1. PtIn6Ge2O9 (Fm-3m), O vacancy, site 4b at 0.5 0.5 0.5, in the growth that favours it most: r²SCAN with HSE06 band edges (remark: further charges may be stable) defect formation energy at mid-gap 0.52 eV
2. RbSb2 (C2/m, no. 12), V_Sb center, 4i, frac. coords. 0.43 0 0.18, growth conditions minimizing the defect's E_form: r²SCAN+rVV10 with HSE06 band edges defect formation energy at mid-gap 0.60 eV
3. antiperovskite Ca3SnO, Li_Ca center, growth conditions giving the lowest defect formation energy: r²SCAN with HSE06 band edges defect formation energy at mid-gap 0.08 eV
4. Sr2GeO4 (Pna2_1, no. 33), Ge_i center, growth conditions giving the lowest defect formation energy: r²SCAN with HSE06 band edges (remark: further charges may be stable) defect formation energy at mid-gap 3.09 eV